When hexagonal AsBiY2 [P63/mmc] is calculated with r2SCAN+rVV10, the ε′(633 nm) is 10 and the imaginary permittivity ε″ at 633 nm is 10.
When orthorhombic AuPd5Sc6 [Cmmm] is calculated with DFT (r2SCAN), the ε′(633 nm) is -5.0 and the imaginary permittivity ε″ at 633 nm is 5.3.
We ran DFT (r2SCAN) on rhombohedral InPtRu2Sc4 [R-3m] and found that its ε′(633 nm) is -0.53 and its imaginary permittivity ε″ at 633 nm is 11.
When orthorhombic IrSiZr2 [Amm2] is calculated with DFT (r2SCAN), the ε′(633 nm) is -3.6 and the imaginary permittivity ε″ at 633 nm is 30.
When orthorhombic Ge5Ir3Sr2 [Ibam] is calculated with DFT (r2SCAN), the ε′(633 nm) is 1.5 and the imaginary permittivity ε″ at 633 nm is 15.
When monoclinic Au4Pd3Y2 [C2/m] is calculated with DFT (r2SCAN), the ε′(633 nm) is 1.0 and the imaginary permittivity ε″ at 633 nm is 14.
We ran r2SCAN+rVV10 on Tl5Ca3Cl12 [P-62m] and found that its ε′(633 nm) is 2.7 and its imaginary permittivity ε″ at 633 nm is 0.64.
We ran r2SCAN+rVV10 on tetragonal As2BaSn [I4/mcm] and found that its ε′(633 nm) is 20 and its imaginary permittivity ε″ at 633 nm is 7.5.
We ran DFT (r2SCAN) on monoclinic HfRuZr4 [C2/m] and found that its ε′(633 nm) is 0.49 and its imaginary permittivity ε″ at 633 nm is 26.
We ran DFT (r2SCAN) on tetragonal BLaMn2Si2 [P4/mmm] and found that its ε′(633 nm) is 0.12 and its imaginary permittivity ε″ at 633 nm is 18.
We ran DFT (r2SCAN) on Pd7GeAs2 [I4/mmm] and found that its ε′(633 nm) is -6.8 and its imaginary permittivity ε″ at 633 nm is 21.
We ran DFT (r2SCAN) on Mg2ZnAl2 [C2/c] and found that its ε′(633 nm) is -25 and its imaginary permittivity ε″ at 633 nm is 31.
We ran r2SCAN+rVV10 on Y6Ge2Te3Se [C2/m] and found that its ε′(633 nm) is 6.0 and its imaginary permittivity ε″ at 633 nm is 9.4.
We ran DFT (r2SCAN) on Ti4InC2S [P-6m2] and found that its ε′(633 nm) is 4.2 and its imaginary permittivity ε″ at 633 nm is 22.
When monoclinic Al3La2Pd2 [C2/m] is calculated with DFT (r2SCAN), the ε′(633 nm) is -3.4 and the imaginary permittivity ε″ at 633 nm is 18.
We ran DFT (r2SCAN) on orthorhombic AlCu [Pnma] and found that its ε′(633 nm) is -4.2 and its imaginary permittivity ε″ at 633 nm is 28.
We ran DFT (r2SCAN) on tetragonal Ir6RuV [P4/mmm] and found that its ε′(633 nm) is -10 and its imaginary permittivity ε″ at 633 nm is 44.
When tetragonal La2N2Zn [I4/mmm] is calculated with DFT (r2SCAN), the ε′(633 nm) is -0.56 and the imaginary permittivity ε″ at 633 nm is 2.9.
We ran DFT (r2SCAN) on tetragonal GaNiTi2 [P4/mmm] and found that its ε′(633 nm) is 5.9 and its imaginary permittivity ε″ at 633 nm is 20.
We ran DFT (r2SCAN) on orthorhombic Ge3N2Y7 [Cmmm] and found that its ε′(633 nm) is 4.1 and its imaginary permittivity ε″ at 633 nm is 11.
When YNi3Si3 [I4/mmm] is calculated with DFT (r2SCAN), the ε′(633 nm) is 1.5 and the imaginary permittivity ε″ at 633 nm is 13.
When monoclinic Ba2Cu2Pd [C2/m] is calculated with DFT (r2SCAN), the ε′(633 nm) is -1.2 and the imaginary permittivity ε″ at 633 nm is 12.
When tetragonal LaSn6Y [P4/mmm] is calculated with DFT (r2SCAN), the ε′(633 nm) is -17 and the imaginary permittivity ε″ at 633 nm is 24.
When tetragonal Bi2CaLa2 [P4/mbm] is calculated with r2SCAN+rVV10, the ε′(633 nm) is 8.7 and the imaginary permittivity ε″ at 633 nm is 12.